Simulation summary

According to PW6B95-D3(BJ)//ωB97X-D3(BJ), the product complex of the gas-phase reaction Hf(CH3)2Cp2 + Si(NH2)4 → Hf(NHSi(NH2)3)(CH3)2Cp + CpH (singlet; second reactant: a molecular model of an amino group; surface modeled: silicon nitride) (remark: not checked against measurements) has an enthalpy at 298 K relative to the separated reactants of 23.9 kJ/mol.

According to ωB97M-V//ωB97X-D3(BJ), the gas-phase silylation Ti(N(CH3)2)3Cp + Si2H6 → Ti(N(CH3)2)2(SiH3)Cp + SiH3N(CH3)2 (remark: not checked against measurements) has a reaction enthalpy at 298 K of 0.1 kJ/mol, a Gibbs energy of reaction at 100 °C and 1 bar of -6.1 kJ/mol, a Gibbs energy of reaction at 200 °C and 1 bar of -7.8 kJ/mol, a Gibbs energy of reaction at 300 °C and 1 bar of -9.5 kJ/mol and a Gibbs energy of reaction at 400 °C and 1 bar of -11.1 kJ/mol.

At the optB88-vdW//rev-vdW-DF2 level, *SiClN(CH3)2 → *N(CH3)2 + *SiCl on the Si-terminated (111) facet of C54-TiSi2 (remark: not checked against measurements) shows a reaction energy (each species adsorbed separately) of 0.24 eV.

At the rev-vdW-DF2 level, CH3C(O)CHC(CH2)O on Rh(111) with 2.5 preadsorbed I atoms per nm² (slab area 1.57 × 10⁻¹⁴ cm² per cell) shows a shortest bond from adsorbate C to surface Rh of 2.13 Å, a shortest bond from adsorbate O to surface Rh of 2.06 Å, a longest C-C bond length within the adsorbate of 1.51 Å and a longest C-O bond length within the adsorbate of 1.32 Å.

According to ωB97M-V/SMD//B3LYP-D4, the aqueous reaction H2O + Si(OH)(CH2SiH3)3 → SiH3(CH3) + Si(OH)2(CH2SiH3)2 (undissociated molecules at 1 mol/L in pure water, no explicit solvent) (remark: checked against only a few measurements) has a Gibbs energy of reaction at 25 °C of -98.0 kJ/mol and an electronic energy of reaction of -82.4 kJ/mol.

According to HSE06 on r2SCAN geometries, a Zn atom (neighbours O at 1.95, 1.95, 1.97 and 2.00 Å; nearest metal Zn at 2.77 Å; 2.76 Å from the defect) at interstitial H (charge 0; as H on metal; nearest metals Zn at 1.7 Å, Zn at 1.7 Å, Zn at 2.6 Å, Zn at 2.8 Å and Zn at 2.9 Å) in amorphous In-Zn oxide (In:Zn = 1:5) (remark: a learned potential made the glass; this form is never the stable one in HSE06) has a net s spin on the atom (in its PAW sphere) of -0.001 electrons, a net p spin on the atom (in its PAW sphere) of -0.001 electrons and a net d spin on the atom (in its PAW sphere) of 0.001 electrons.

At the DFT (r2SCAN) level, a Zn atom (bonded to 5 O at 1.99 to 2.21 Å) in indium zinc oxide (amorphous, 1 In per 2 Zn) (defect-free quenched configuration #2) (remark: such values missed their lab check; a learned potential made the glass) shows a quadrupole coupling C_Q of ⁶⁷Zn of 11.8 MHz and a field-gradient asymmetry η of 0.76.

According to LAK on r2SCAN geometries, InGaZnO4 (R3m) with Hf on 11.1% of the In sites (1.4×10²¹ cm⁻³) (crystal with Ga and Zn in separate layers, periodic array of neutral dopants, at the undoped r2SCAN lattice, site symmetry m, no spin-orbit coupling) (remark: not checked against measurements; another form is close in energy, and other methods may prefer it) has a band velocity relative to the undoped band's (corrected for the array's band folding, at the Fermi surface) of 0.97, a spectral weight kept by the unfolded band (at the Fermi surface) of 97 %, a share of the band on Hf (at the Fermi surface) of 1.3 % and a share of the band on the replaced atom before doping (at the Fermi surface) of 2.9 %.